{"compound": "monoclinic intermetallic Co₄Ni₈Cu (100)", "space_group": "C2/m, monoclinic", "system": "11.6 Å film", "method": "r²SCAN", "mean distance to the nearest neighbour [Å]": 2.395, "distance between the film's outermost nuclei [Å]": 10.98, "shortest distance between two atoms [Å]": 2.319}
{"compound": "Nb5Si3", "space_group": "Fmmm", "system": "Mg substituting for Nb (11-fold site), 1 in 20", "method": "rev-vdW-DF2", "remark": "doubtful: it includes the strain energy of another functional's geometry", "substitution energy [eV]": 1.8}
{"compound": "tetragonal intermetallic ZrPt₆Al", "space_group": "P4/mmm, tetragonal", "system": "neutral Zr_Pt center (next to 4 Al and 8 Pt), 32-atom cell, from the pure elements", "method": "optPBE-vdW", "remark": "doubtful: it includes the strain energy of another functional's geometry", "defect formation energy [eV]": -1.0}
{"compound": "SrPtO3", "space_group": "Cmcm", "system": "neutral H interstitial, 30-atom cell, from the pure elements", "method": "MACE-MPA-0 (machine-learned potential)", "defect formation energy [eV]": -0.3}
{"compound": "monoclinic GaS (gallium sulfide)", "space_group": "C2/m, monoclinic", "method": "r2SCAN+D3(BJ)", "hole mass (harmonic mean over directions) [m_e]": 0.781}
{"compound": "Pt4In", "system": "(100) film, about 9 Å thick ({310} on the underlying cubic axes), with Pd for the outermost Pt", "method": "optB86b-vdW", "density of states within about 0.2 eV of the Fermi level [states/eV per atom]": 0.852}
{"compound": "orthorhombic MgZnAg₄Si₂S₈", "space_group": "Amm2, orthorhombic", "method": "r²SCAN", "remark": "doubtful", "hole mass (harmonic mean over directions) [m_e]": 1.149}
{"compound": "alpha-Si₃N₄", "space_group": "P31c, trigonal", "system": "Mn_Si center (site 1 of 2), 1 in 24", "method": "r²SCAN", "net spin moment of the cell [μB]": 3, "largest spin moment on one atom [μB]": 2.522}